compound, symmetry, theory, result
Tm2S3, Pnma, r2SCAN, average QTAIM atomic volume of Tm 14.1 Å³; average QTAIM atomic volume of S 24.9 Å³
RaGdF5, C2/c, r2SCAN, average QTAIM atomic volume of Ra 26.8 Å³; average QTAIM atomic volume of Gd 13.7 Å³; average QTAIM atomic volume of F 14.5 Å³
MnCu8Ga2, C2/m, r2SCAN, average QTAIM atomic volume of Mn 11.2 Å³; average QTAIM atomic volume of Cu 12.3 Å³; average QTAIM atomic volume of Ga 13.0 Å³
SrPd2Si2, P4/nmm, r2SCAN, average QTAIM atomic volume of Sr 17.3 Å³; average QTAIM atomic volume of Pd 21.2 Å³; average QTAIM atomic volume of Si 16.5 Å³
Cs2Sn3I8, C2/m, r2SCAN+rVV10, average QTAIM atomic volume of Cs 40.4 Å³; average QTAIM atomic volume of Sn 25.5 Å³; average QTAIM atomic volume of I 53.6 Å³
Ca2WMoO6, P21/c, r2SCAN+U, average QTAIM atomic volume of Ca 11.5 Å³; average QTAIM atomic volume of W 9.6 Å³; average QTAIM atomic volume of Mo 12.2 Å³; average QTAIM atomic volume of O 12.8 Å³
MnAu5Zn4, P4/mmm, r2SCAN, average QTAIM atomic volume of Mn 11.2 Å³; average QTAIM atomic volume of Au 20.3 Å³; average QTAIM atomic volume of Zn 11.3 Å³
V6CrFe2, P-3m1, r2SCAN, average QTAIM atomic volume of V 11.8 Å³; average QTAIM atomic volume of Cr 14.4 Å³; average QTAIM atomic volume of Fe 14.0 Å³
Mg3In4Sn, C2/m, r2SCAN, average QTAIM atomic volume of Mg 8.3 Å³; average QTAIM atomic volume of In 34.8 Å³; average QTAIM atomic volume of Sn 37.5 Å³
Rb2MgPu2S6, C2/m, r2SCAN+rVV10, average QTAIM atomic volume of Rb 28.3 Å³; average QTAIM atomic volume of Mg 6.1 Å³; average QTAIM atomic volume of Pu 18.7 Å³; average QTAIM atomic volume of S 33.0 Å³
HfRuGa, P-62m, r2SCAN, average QTAIM atomic volume of Hf 13.4 Å³; average QTAIM atomic volume of Ru 19.7 Å³; average QTAIM atomic volume of Ga 15.2 Å³
Mg2SnSiP4, I-4, r2SCAN, average QTAIM atomic volume of Mg 6.9 Å³; average QTAIM atomic volume of Sn 22.2 Å³; average QTAIM atomic volume of Si 8.9 Å³; average QTAIM atomic volume of P 34.6 Å³
K2LiMnCl5, Cmc21, r2SCAN+U+rVV10, average QTAIM atomic volume of K 20.1 Å³; average QTAIM atomic volume of Li 4.0 Å³; average QTAIM atomic volume of Mn 12.7 Å³; average QTAIM atomic volume of Cl 32.7 Å³
Mg, Im-3m, r2SCAN, average QTAIM atomic volume of Mg 22.5 Å³
LiCmMo2O8, I-4, r2SCAN, average QTAIM atomic volume of Li 4.0 Å³; Bader basin volume averaged over Cm sites 16.2 Å³; average QTAIM atomic volume of Mo 9.6 Å³; average QTAIM atomic volume of O 14.2 Å³
NiPtTeO6, P42nm, r2SCAN+U, average QTAIM atomic volume of Ni 8.3 Å³; average QTAIM atomic volume of Pt 12.4 Å³; average QTAIM atomic volume of Te 9.0 Å³; average QTAIM atomic volume of O 11.3 Å³
Ge4Sb2Te7, R-3m, r2SCAN+rVV10, average QTAIM atomic volume of Ge 20.1 Å³; average QTAIM atomic volume of Sb 25.5 Å³; average QTAIM atomic volume of Te 34.6 Å³
Y4RhIn, F-43m, r2SCAN, average QTAIM atomic volume of Y 21.3 Å³; average QTAIM atomic volume of Rh 36.2 Å³; average QTAIM atomic volume of In 37.4 Å³
La3Mg2Ag3In, Amm2, r2SCAN, average QTAIM atomic volume of La 25.8 Å³; average QTAIM atomic volume of Mg 10.7 Å³; average QTAIM atomic volume of Ag 35.1 Å³; average QTAIM atomic volume of In 30.4 Å³
Mg2IrGa3, R-3m, r2SCAN, average QTAIM atomic volume of Mg 6.2 Å³; average QTAIM atomic volume of Ir 27.8 Å³; average QTAIM atomic volume of Ga 19.4 Å³
ScPd3Cu2, Cmmm, r2SCAN, average QTAIM atomic volume of Sc 9.7 Å³; average QTAIM atomic volume of Pd 17.8 Å³; average QTAIM atomic volume of Cu 12.0 Å³
ordered Mg0.5Zn0.5Zr2, P4/mmm, r2SCAN, average QTAIM atomic volume of Mg 12.1 Å³; average QTAIM atomic volume of Zr 24.2 Å³; average QTAIM atomic volume of Zn 20.9 Å³
Sr2Ga2SiO7, P21, r2SCAN, average QTAIM atomic volume of Sr 17.1 Å³; average QTAIM atomic volume of Ga 8.9 Å³; average QTAIM atomic volume of Si 2.9 Å³; average QTAIM atomic volume of O 16.3 Å³
La3Pt2Sn7, Cmmm, r2SCAN, average QTAIM atomic volume of La 24.1 Å³; average QTAIM atomic volume of Pt 26.3 Å³; average QTAIM atomic volume of Sn 26.9 Å³
Ca5Au6Ga4, Cm, r2SCAN, average QTAIM atomic volume of Ca 13.8 Å³; average QTAIM atomic volume of Au 28.9 Å³; average QTAIM atomic volume of Ga 20.2 Å³
LaYTe2, R3m, r2SCAN+rVV10, average QTAIM atomic volume of La 27.4 Å³; average QTAIM atomic volume of Y 17.0 Å³; average QTAIM atomic volume of Te 40.7 Å³
C11H9FN2O3, P-1, r2SCAN+rVV10, average QTAIM atomic volume of C 8.8 Å³; average QTAIM atomic volume of H 5.6 Å³; average QTAIM atomic volume of O 15.3 Å³; average QTAIM atomic volume of N 15.6 Å³; average QTAIM atomic volume of F 16.1 Å³
Ca2AsAt, R-3m, r2SCAN+rVV10, average QTAIM atomic volume of Ca 15.2 Å³; average QTAIM atomic volume of As 43.7 Å³; average QTAIM atomic volume of At 52.4 Å³
CaLaPt2Ga2, P-3m1, r2SCAN, average QTAIM atomic volume of Ca 13.2 Å³; average QTAIM atomic volume of La 21.5 Å³; average QTAIM atomic volume of Pt 29.4 Å³; average QTAIM atomic volume of Ga 18.5 Å³
Sc4NiPd2Zn, R-3m, r2SCAN, average QTAIM atomic volume of Sc 11.2 Å³; average QTAIM atomic volume of Ni 21.6 Å³; average QTAIM atomic volume of Pd 26.2 Å³; average QTAIM atomic volume of Zn 21.2 Å³
Ba4Nb3O12, P63mc, r2SCAN, average QTAIM atomic volume of Ba 22.3 Å³; average QTAIM atomic volume of Nb 9.1 Å³; average QTAIM atomic volume of O 13.9 Å³
Ba2AuZnGe2, P-6m2, r2SCAN, average QTAIM atomic volume of Ba 28.4 Å³; average QTAIM atomic volume of Au 29.5 Å³; average QTAIM atomic volume of Zn 22.4 Å³; average QTAIM atomic volume of Ge 29.9 Å³